1. Ga12Sc3Zr in P4/mmm, neutral Ga vacancy (site 3 of 5), 32-atom supercell, elemental reference states: SOGGA (remark: doubtful: it includes the strain energy of another functional's geometry) formation energy 1.12 eV
2. TeTi3 in Pm-3n, neutral interstitial B atom, 32-atom host supercell, Ti-rich regime: hybrid DFT (HSE06) (remark: doubtful: it includes the strain energy of another functional's geometry) formation energy 1.39 eV
3. Ca2Ir3RuSi4 in P-4m2, neutral Ru vacancy, 40-atom supercell, elemental reference states: hybrid DFT (HSE06) (remark: doubtful: it includes the strain energy of another functional's geometry) formation energy 2.22 eV
4. GeSi5Ti2V8 in P1, neutral Ti vacancy, 32-atom supercell, elemental reference states: DFT-PBEsol (remark: doubtful: it relaxed to a cell whose proportions differ from the given one's by over 8%) formation energy 1.78 eV